Simulation summary

Calculations on PrAlO3 (Pm-3m) with DFT-PBEsol yield an electronic DOS in a window of about ±0.4 eV centered on the Fermi energy of 1.116 states/eV per atom, a spin polarization near E_F of 100 % and a maximum site-projected spin moment of 1.899 Bohr magnetons.
Calculations on VMoPt12Pd2 (I4/mmm) with hybrid DFT (HSE06) yield an electronic DOS in a window of about ±0.4 eV centered on the Fermi energy of 0.733 states/eV per atom, a maximum phonon frequency at Γ (simulation cell) of 205.4 cm-1 and a mixing energy relative to VPt6Pd and MoPt6Pd in the P4/mmm structure of 0.149 meV/atom.
Calculations on trigonal AlInSrGe2 (#156) with hybrid DFT (HSE06) yield an electronic DOS in a window of about ±0.4 eV centered on the Fermi energy of 0.086 states/eV per atom.
Calculations on bcc Au with TPSS yield an electronic DOS in a window of about ±0.4 eV centered on the Fermi energy of 0.282 states/eV per atom.
With HISS, we obtain for a zinc-for-aluminum substitution in monoclinic Al2Ga2Sr3 (#12) (1 of 8 replaced) an electronic DOS in a window of about ±0.4 eV centered on the Fermi energy of 0.462 states/eV per atom.
With hybrid DFT (HSE06), we obtain for a neutral native yttrium interstitial in monoclinic Pt4Y3Ge4 (#12) (periodic cell with 33 atoms) an electronic DOS in a window of about ±0.4 eV centered on the Fermi energy of 0.289 states/eV per atom.
Calculations on neutral antisite titanium on the gold sublattice (site 2 of 5) in monoclinic Au9Ti (#12) (periodic cell with 30 atoms) with hybrid DFT (HSE06) yield an electronic DOS in a window of about ±0.4 eV centered on the Fermi energy of 0.330 states/eV per atom.
With AM05, we obtain for an iron-for-molybdenum substitution (site 2 of 2) in hexagonal Ru5Mo3 (#187) (16.7% Fe substitution) an electronic DOS in a window of about ±0.4 eV centered on the Fermi energy of 0.990 states/eV per atom.
Calculations on a tin-for-gallium substitution in tetragonal Ga2Ru2LaB (#123) (1 of 8 replaced) with DFT-PBEsol yield an electronic DOS in a window of about ±0.4 eV centered on the Fermi energy of 0.355 states/eV per atom.
With hybrid DFT (HSE06), we obtain for a hafnium-for-yttrium substitution in orthorhombic AlGa4Au3Y2 (#21) (1 of 6 replaced) an electronic DOS in a window of about ±0.4 eV centered on the Fermi energy of 0.294 states/eV per atom.
With hybrid DFT (HSE06), we obtain for Si substituting for Ga in Y2PdGa (P4/mmm) (1 in 8) an electronic DOS in a window of about ±0.4 eV centered on the Fermi energy of 0.443 states/eV per atom.
Calculations on a phosphorus-for-nitrogen substitution (site 2 of 5) in tetragonal Ti3Zr5N8 (#123) (6.25% P substitution) with DFT-PBEsol yield an electronic DOS in a window of about ±0.4 eV centered on the Fermi energy of 0.390 states/eV per atom.